compound & symmetry & method & dω/dP of the highest-frequency Γ-point mode [cm⁻¹ per GPa] & mode Grüneisen parameter γi for the highest zone-centre optical mode & dω/dP of the highest-frequency Raman mode [cm⁻¹ per GPa] & smallest zone-centre mode Grüneisen parameter γi (ω > 50 cm⁻¹) & bulk modulus B under hydrostatic conditions [GPa] & ω_max(Γ) without LO-TO splitting [cm⁻¹] \\
\hline
LiMgF₃ & R3c, #161 & r2SCAN & 9.91 & 1.70 & 9.91 & 0.42 & 83 & 483 \\